DFT results

- gaseous MnOBr2, name: dibromooxomanganese: binary-encounter-Bethe (BEB) theory on Hartree-Fock orbitals with an ωB97M-V threshold (remark: not checked against measurements; its ionization threshold is unsure; Hartree-Fock's electronic state may differ from DFT's) total electron impact ionisation cross-section at 12 eV 0.186 Å², total electron impact ionisation cross-section at 15 eV 1.90 Å², total electron impact ionisation cross-section at 20 eV 4.61 Å², total electron impact ionisation cross-section at 30 eV 8.09 Å², total electron impact ionisation cross-section at 50 eV 10.8 Å², total electron impact ionisation cross-section at 70 eV 11.3 Å²
- the aqueous cleavage of the Si-C bond of Si(OH)3-CH3 (a cluster model of a low-k organosilicate) by F⁻ with NH4⁺, 3 further explicit waters, etchant at 1 mol/L, its parts already together, associative path: r²SCAN-D4/SMD//B3LYP-D4 (remark: this method missed its lab check) ΔG(separated reactants → reactant complex) at 25 °C 4.7 kJ mol⁻¹, Gibbs energy of activation Δ‡G for TS1 measured from the isolated reactants (formation of the Si-F bond, 25 °C) 53.6 kJ mol⁻¹, free energy of the adduct intermediate relative to the isolated reactants at 25 °C 40.5 kJ mol⁻¹, G(TS2) − ΣG(isolated reactants) for Si–C bond breaking with H transfer at 25 °C 149.0 kJ mol⁻¹, Gibbs free energy of the product complex relative to the separated reactants at 25 °C -76.0 kJ mol⁻¹
- zinc blende AlN with La on 16.7% of the cation sites, stress-free, one quasi-random Al40La8N48 cell: DFT (PBEsol) (remark: not checked against measurements) ΔE relative to wurtzite 55.1 meV per formula unit
- α-cristobalite SiO2(101) with 4.9 single silanols per nm², Al atom (in C3H9AlNO; bonded to O and N, and to 2 O of the surface) of the adsorbed product of the step O-AlMe(OiPr)* + NH3 → O-Al(NH2)(OiPr)* + CH4 (earlier: AlMe2(OiPr) monomer binds at O-H and loses Me as CH4), coverage 0.61 per nm²: r²SCAN on r²SCAN+rVV10 geometries (remark: the product may have lower forms) Al Bader charge (ground state) 2.46 e, final-state Bader charge of Al, including the core-hole charge 2.90 e, increase in the adsorbate's Bader electron population with the core hole (an overestimate of the charge transfer) 0.26
- the gas-phase reaction FeCpMe(CO)2 → FeCpMe(CO) + CO: a collision-limit estimate on r²SCAN-D4//PBE0-D3(BJ) (remark: not checked against measurements) upper-limit estimate of log10(k$_{∞}$ / s⁻¹) at T = 200 °C -0.5, upper-limit estimate of log10(k$_{∞}$ / s⁻¹) at T = 300 °C 2.9, upper-limit estimate of log10(k$_{∞}$ / s⁻¹) at T = 400 °C 5.4
- amorphous InGaZnO$_{4}$ (a-InGaZnO$_{4}$), O atom (of a hydroxyl; neighbours Zn at 1.99 Å (which has 4 O), Zn at 2.04 Å (6 O), In at 2.15 Å (6 O); H at 1.007 Å; 1.01 Å from the defect) at interstitial H (charge +1; as a hydroxyl; nearest metals Zn at 2.3 Å, Zn at 2.3 Å, Zn at 2.6 Å, Zn at 2.6 Å and In at 2.8 Å): LAK with a full core hole on r²SCAN geometries (remark: such values missed their lab check; a learned potential made the glass) defect-induced shift of the same atom's O K-edge onset 1.98 eV, ΔE$_{centroid}$ (O K-edge XAS, relative to the same atom without the defect) 1.49 eV
- wurtzite-structure (B4) CoO(0001) with 5.7 bridging OH per nm², standing in for the native oxide of cobalt, inhibitor layer of butanethiol (bound by BuSH + OH* → C4H9S* + H2O), 1.40 nm² cell: r²SCAN+rVV10 (remark: this method missed its lab check on layers' densities and losses) saturation coverage, until sites run out or further molecules gain over 1.0 eV less than the first 5.7 molecules per nm²
- TeCl⁺ + NH$_{2}$⁻ channel in the electron-impact ion-pair dissociation of gas-phase TeCl(NH$_{2}$): CCSD(T)//ωB97X-D3(BJ) (remark: not checked against measurements) thermochemical reaction threshold ΔE(0 K) 10.48 eV
- Ir(CH$_{2}$CHCH$_{2}$)(ad) + H(ad) → Ir(ad) + CH$_{3}$CHCH$_{2}$(ad) on Ir(211): optB88-vdW//rev-vdW-DF2 (remark: this method puts whole depositions too far uphill) ΔE of reaction with adsorbates at infinite separation 0.52 eV
- a-SiN:H with 20 at.% H (Si$_{44}$N$_{62}$H$_{26}$ model), reaction Si-H + HBr → Si-Br + H2 of one molecule with one Si-H bond, at one 1.47 Å bond picked as typical, with the attacked Si bonded to 1 H and 3 N, and the leaving H to 1 Si: transition-state theory on r²SCAN+rVV10 (remark: not checked against measurements; the glass is a bond-switching model; the highest of 2 saddles; rough, as the saddle's unstable mode wasn't resolved; no tunnelling or back reaction) log10 of the pre-exponential factor in s⁻¹ at 900 °C, including the zero-point contribution 12.5
- beta-trisilicon tetranitride, substitutional As impurity at the N site (As$_\text{N}$), on the N site with 3 Si neighbours at a mean 1.73 Å, net spin 0 μB at charge +2 and 1 μB at charge +1: r2SCAN meta-GGA (remark: one charge is never the lowest (negative U); such barriers missed their lab check, and real ones can be far lower) non-radiative electron-capture barrier by Marcus theory, starting from charge state +2 1.17 eV, classical barrier for hole capture at charge state +1 (configuration-coordinate diagram) 0.01 eV, Marcus hole-capture barrier, q = +1 0.04 eV
- bare TiN(100) vs. a-SiO$_{2}$, σ(OH) = 4.1 nm⁻², initial uptake of (1-ethyl-1,4-cyclohexadiene)(ethylbenzene)ruthenium after the inhibitor pyridine (100 Pa; a layer with a one-molecule gap in each cell wherever it stays), precursor at 10 Pa: transition-state theory on rev-vdW-DF2//r²SCAN+rVV10 (no better than guessing on published processes) (remark: this method missed its lab check on sticking probabilities; first steps on ideal surfaces, not a film's selectivity; one patch of a glass that a learned potential made; the limits are for a further step that takes 1 s or no time; the reference surface relaxed to a lower form; the slab has a lower form; this approach missed its lab check on selectivity; uptake on SiO2 is rough; uptake on TiN(100) may be too low) log₁₀ of uptake rate on TiN(100) over SiO$_{2}$ (lower limit, 150 °C) -54.5, log₁₀ of uptake rate on TiN(100) over SiO$_{2}$ (lower limit, 250 °C) -44.1, log₁₀ of uptake rate on TiN(100) over SiO$_{2}$ (lower limit, 350 °C) -36.9, upper end of the estimated range of log10 of the TiN(100)-to-SiO$_{2}$ uptake rate ratio at 150 °C -48.4, upper end of the estimated range of log10 of the TiN(100)-to-SiO$_{2}$ uptake rate ratio at 250 °C -36.3, upper end of the estimated range of log10 of the TiN(100)-to-SiO$_{2}$ uptake rate ratio at 350 °C -29.7
- single gas-phase pair of neutral Cl and Bi atoms, lowest electronic state found: scalar-relativistic r²SCAN HOMO eigenvalue at an interatomic distance of 2.2 Å -5.13 eV
- Al-doped anatase TiO$_{2}$ with 2 Al on the Ti sublattice and 2 Li at interstitial sites per 8 f.u., lowest arrangement found, stress-free, space group P-4m2, the ideal anatase cell's axes a ≤ b, single domain at 0 K and fixed strain: DFT-LDA (remark: the same calculation in r2SCAN+rVV10 missed its lab check) orientationally averaged static dielectric constant 50.4, static dielectric constant along a 63.5, zero-frequency dielectric constant for E ∥ b 63.5, static dielectric tensor component ε$_{cc}$ 24.0
- non-crystalline Ta$_{2}$O$_{5}$, reaction Ta-O + H2O → Ta-OH + H-O of one molecule with one Ta-O bond, at one 1.85 Å bond picked for a low transition state, with the attacked Ta bonded to 5 O, and the leaving O to 2 Ta at an angle of 134° to the bond: r²SCAN+rVV10 (remark: not checked against measurements; a learned potential made the glass; other bonds change too; the search is unsure in glasses with a metal) pre-reaction complex (PRC) formation energy from the free gas molecule and the empty glass host -1.07 eV
- aluminium nitride, substitutional P impurity at the N site (P$_\text{N}$), charge +1, spin 1/2, about C3v symmetry, nucleus: Al with 4 N at 1.88 to 1.90 Å, 3.63 Å from the atom with the most spin, mean of 6 alike: HSE06 hybrid DFT ²⁷Al quadrupolar coupling constant -2.04 MHz, nuclear quadrupole coupling asymmetry η 0.41, site spin magnetisation (Voronoi-cell integration) -0.001 electrons
- amorphous In-Ga-O with In:Ga = 1:5, O atom (neighbours Ga at 1.83 Å (which has 4 O), Ga at 2.01 Å (5 O), In at 2.24 Å (5 O); 3.27 Å from the defect) at an O vacancy (charge 0; the missing O was bonded to 2 In and 2 Ga; nearest metals In at 2.0 Å, In at 2.0 Å, Ga at 2.1 Å, Ga at 2.5 Å and Ga at 3.1 Å): LAK on r²SCAN geometries (remark: such values missed their lab check; a learned potential made the glass) ¹⁷O quadrupole coupling constant (C_Q) -4.58 MHz, asymmetry parameter of the nuclear quadrupole interaction 0.75
- TiN(111)/o-Hf$_{0.5}$Zr$_{0.5}$O$_{2}$/TiN(111) capacitor with 5.6 excess O atoms/nm², Ti atom (bonded to 3 N at 2.06 to 2.13 Å, 1 C at 2.08 Å and 2 O at 2.14 to 2.23 Å; bonded to the added C; in the electrode's outer plane that the polarization points towards) at C on O's site (1.4 Å outside the electrode's outer plane that the polarization points towards) in a stack: r²SCAN ΔSCF (remark: atoms' shifts narrowly missed their lab check; one small model of the interface; the oxide has a head-to-head domain wall) Ti 2p3/2 binding energy relative to the Fermi level, calibrated to one measured line 454.80 eV, Ti 2p binding energy shift with respect to the average peak position within the electrode without the defect -0.36 eV
- monoclinic hafnium(IV) oxide (space group P2$_{1}$/c), substitutional Al impurity at the Hf site (Al$_\text{Hf}$), net spin 2 μB at charge +1 and 1 μB at charge 0: HSE06 hybrid DFT (remark: the same atoms are lower as another defect) mass-weighted displacement ΔQ between charge states +1 and 0 2.90 amu^½ Å, max. atomic displacement, +1/0 0.14 Å
- gas-phase dissociative ionization e⁻ + In(NMe2)2 → In(NMe2) + NMe2⁺ + 2 e⁻: PBE0-D3(BJ)//ωB97X-D3(BJ) (remark: not checked against measurements; a ground state's spin is unsure; the ion is taken intact, though it has a lower isomer) thermochemical reaction threshold ΔE(0 K) 9.28 eV
- reaction Sc(CH3NCH2)(N(CH3)2)* → Sc(N(CH3)2)* + CH3NCH2* on Al/Sc-terminated Al3Sc(111): optB88-vdW//rev-vdW-DF2 (remark: this method puts whole depositions too far uphill) ΔE of reaction with adsorbates at infinite separation 0.24 eV
- MoO$_{2}$Cl$_{2}$ on clean Ni(111), coverage 1.20 per nm², intact: rev-vdW-DF2 (remark: the same calculation in r2SCAN+rVV10 missed its lab check; at best metastable, as a reacted form is lower in r2SCAN+rVV10) E$_{slab}$+ads − E$_{slab}$ − E$_{ads}$,free -1.78 eV
- gaseous ZrCl3(iPr-amd), iPr-amd: N,N'-diisopropylacetamidinato: PBE0-D3(BJ) dipole moment 6.89 D, HOMO level -6.87 eV, theoretical HOMO-LUMO energy gap 5.01 eV, ZPVE 652.6 kJ mol⁻¹, standard entropy S° at 298 K 607 J/(mol K), harmonic IR peak position of the most intense band 1564 1/cm
- rhombohedral YOF (space group R-3m), As on Y's site: HSE06 hybrid DFT q$_{max}$ (stable charge states) 2 e, lowest stable net charge -2 e
- gas-phase dissociation SnH2(vinyl)⁻ → SnH2 + C2H3⁻: ωB97M-V//ωB97X-D3(BJ) (remark: not checked against measurements) dissociation energy (T = 0 K) 3.23 eV
- elementary step HCOOH* → CHOH* + O* on O-covered Mo(110) with 6.2 preadsorbed O atoms per nm², 1.12 nm² cell: optB88-vdW//rev-vdW-DF2 (remark: not checked against measurements; the layer rearranges into a higher form than its reference, and a lower one may exist) ΔE of reaction with adsorbates at infinite separation -1.06 eV
- tetragonal-phase Hf$_{0.5}$Zr$_{0.5}$O$_{2}$ with space group P42/nmc, clamped to the polar phase's (001) plane at -3% biaxial strain, in its own lowest orientation, one quasi-random Hf16Zr16O64 cell: DFT (PBEsol) (remark: not checked against measurements) orientationally averaged ε$_{∞}$ 5.38
- Sc-substituted wurtzite AlN (25% cation-site substitution), (0001) film at -3% biaxial strain, one quasi-random Al36Sc12N48 cell: DFT-LDA (remark: the same calculation in r2SCAN+rVV10 missed its lab check) electromechanical coupling factor kt² 7.0 %
- TiCl$_{4}$ on clean MgO(100), coverage 0.71 per nm², intact: RPA@PBEsol//r²SCAN+rVV10 (remark: not checked against measurements; a bond of the surface opens) E$_{slab}$+ads − E$_{slab}$ − E$_{ads}$,free -1.95 eV
- bare Pnma-NiSi(010) (shortest cell edge along b), N atom (in C6H18N3Si; bonded to 2 C and Si, and to Si of the surface) of reacted SiH(NMe2)3 (split into C6H18N3Si (on Si) and H (on Ni)), coverage 0.89 per nm²: RPBE ΔSCF on r²SCAN+rVV10 geometries (remark: not checked against measurements; the thin slab distorts; the surface is metastable, as it has a lower form; other products may be lower) N 1s core-level shift relative to N bonded to 2 C and Si in gas-phase SiH(NMe2)3, with the work function of the adsorbate-free surface added 0.97 eV
- an isolated pair of neutral P and Os atoms, lowest electronic state found, head-on collision, by centre-of-mass energy: scalar-relativistic ωB97M-V (remark: not checked against measurements) minimum approach distance at an energy of 1000 eV 0.577 Å, minimum approach distance at an energy of 3000 eV 0.4062 Å
- polar Pca2₁ ZrO$_{2}$ with cation-site fractions of 3.12% Sc and 3.12% V, stress-free, one quasi-random Zr30ScVO64 cell, single domain, axis 1 the long one and 3 along the polarization as counted from fluorite: r²SCAN+rVV10 (remark: not checked against measurements) elastic stiffness coefficient c44 (Voigt notation) 81 GPa, elastic stiffness coefficient c55 (Voigt notation) 77 GPa, elastic stiffness coefficient c66 (Voigt notation) 113 GPa